Computed values

crystal & space group & case & functional & result & experiment \\
\hline
Ge4WSiO8 & P2/m & - & GGA-PBEsol & density of states within about 0.4 eV of the Fermi level 0.177 states/eV per atom & - \\
Bi2Sb4Te9 & - & sheet & HSE06@PBE & calculated smallest direct gap 1.329 eV & - \\
Mn3 Pt1 & No. 221 & - & GGA-PBEsol & density of states within about 0.2 eV of the Fermi level 1.186 states/eV per atom; spin polarisation near the Fermi level 17.46 %; largest spin moment on one atom 0.614 μB & ordered moment 3 μB (Cu3Au type, for Mn, 77 K, atomically ordered) \\
C1 Nb2 O1 & No. 187 & at 15 GPa & GGA-PBE & volume 10.8 Å³/atom & - \\
Ge1 O6 Si2 & No. 21 & at 3 GPa & GGA-PBE & volume 14.5 Å³/atom & - \\
BaSrZr2O6 & Amm2 & on the lattice of BaSrTi2O6 & GGA-PBEsol & static permittivity 36.7 & - \\
Ag1 Cr8 O13 & No. 148 & - & PBE+U & calculated gap between filled and empty bands at the mesh's k-points, which can be wider than the band gap (0 if under 0.1 eV) 0.00 eV & - \\
Ge1 Sn7 & No. 215 & -0.75% biaxial strain in the (110) plane & LDA & volume 31.2 Å³/atom & - \\